1. ZnSiN2 (P3m1): PBE mean electron effective mass 0.22 electron masses
2. Ba2CaZr3O9 (Amm2): PBEsol mean electron effective mass 0.59 electron masses
3. ScInGaAlS6 (Cm): PBEsol mean electron effective mass 0.62 electron masses
4. ordered Hf0.75Zr0.25Se0.25S1.75, sheet: PBEsol (remark: doubtful) mean electron effective mass 0.44 electron masses
5. Hf2AsO2Br (P21): PBE mean electron effective mass 0.88 electron masses
6. Sc2InAl3N6 (P31m): PBE mean electron effective mass 0.34 electron masses
7. hexagonal GaS, sheet, 1L nanosheet: PBE+D3(BJ) mean electron effective mass 0.53 electron masses
8. K2Na2H4SeS3 (Cm): mBJ mean electron effective mass 0.60 electron masses
9. Al6As2PSb3 (P31m): PW91 (remark: doubtful: the gap is so narrow that the bands may be inverted) mean electron effective mass 0.11 electron masses
10. TlAg3Se2 (C2/m): PBE mean electron effective mass 0.22 electron masses
11. ordered Hf0.5Zr0.5PCl (Pm): r²SCAN+rVV10 (remark: doubtful) mean electron effective mass 1.04 electron masses
12. ordered Al1.5In0.5PO5 (P1): r²SCAN mean electron effective mass 1.85 electron masses